Computed values

* baddeleyite-type HfO2, Si–N defect pair (Si_Hf–N_O), charge -1, at a 4-fold site of O, C1 symmetry, local vibrational mode: the highest of 2, mainly a stretch of O-Si: HSE06 at r2SCAN's lattice (remark: its lab check passed, but had no case like this) harmonic vibrational frequency 882 cm⁻¹
* low-cristobalite SiO2(101) (single-silanol coverage: 4.9 nm⁻²), band of the skeletal bend at C bonded to three C and N (mixed with the C-C stretch of CH3 bonded to C; rock of CH3 bonded to C; the highest in wavenumber of 3 such; 5 modes per cell) at the reacting site after the step O-H* + Mo(NtBu)2(NMe2)2 → O-Mo(NtBu)2(NMe2)* + HNMe2, 1.6 nm² surface cell: PBEsol (remark: not checked against measurements; the product may have lower forms) I_IR per cell (E ⊥ surface) 14 km/mol
* amorphous phase of InGaZnO4 (270 K/ps quench), O atom (bonded to 1 In and 2 Ga; 2.57 Å from the defect) at an O vacancy holding one H (charge +1; as H on metal; the missing O was bonded to 2 In and 1 Ga; nearest metals Ga at 1.9 Å, In at 2.3 Å, In at 2.6 Å, Zn at 2.8 Å and In at 3.1 Å): HSE06 on r2SCAN geometries (remark: such values missed their lab check; a learned potential made the glass) ¹⁷O C_Q 5.56 MHz
* clean Ru(0001), pentakis(dimethylamido)tantalum adsorbed on a full inhibitor layer of butanethiol (bound by BuSH → C4H9S* + ½ H2; 5.7 per nm²), less one molecule per cell,, surface cell area 1.57 nm²: r2SCAN+rVV10 closest Ta···H contact, Ta of the molecule to H of an inhibitor 3.35 Å, height of the precursor Ta atom above the topmost heavy atom of the undisturbed layer 3.0 Å, adsorbate net charge from Bader analysis 0.01 e
* [FeCl(OH)(H2O)4]+ (solvent: water), spin-5/2 octahedral complex: B3LYP-D4/C-PCM with 12 explicit outer waters av. Fe–Cl bond distance 2.325 Å, ⟨r(Fe–O_OH)⟩ 1.895 Å, mean Fe–O(H2O) bond length 2.123 Å, n_HB donated to outer-shell waters 9, n_HB accepted from outer-shell waters 3
* otherwise Cl-covered Si(001)-2×1, reaction SiH2Cl2(g) → SiH2Cl* + Cl* (dissociative adsorption) at the two atoms of one dimer (bare Si and bare Si), 2.36 nm² cell: r2SCAN+rVV10 (remark: this method missed its lab check on barriers) forward reaction barrier from the adsorbed state 0.14 eV, saddle-point energy relative to the separated reactants -0.51 eV, activation energy of the reverse reaction 1.77 eV, energetic span of the reaction path (largest rise from any state to a later one) 0.14 eV
* gas-phase dissociation GaMe(NH3)⁺ → Ga(NH3) + CH3⁺: ωB97M-V//ωB97X-D3(BJ) (remark: not checked against measurements) dissociation energy (T = 0 K) 5.70 eV
* the reaction Mo(C2H5)F3* → Mo(C2H5)F2* + F* on Mo(110): harmonic transition-state theory on RPBE//rev-vdW-DF2 (remark: the saddle has no imaginary mode on a rigid slab) log₁₀ of the forward rate constant k_f (s⁻¹) at 200 °C 9.7, log₁₀ of the forward rate constant k_f (s⁻¹) at 300 °C 10.4, log₁₀ of the forward rate constant k_f (s⁻¹) at 400 °C 10.8, log10 of the reverse reaction rate per site in s⁻¹ at unit coverages and 300 °C 8.3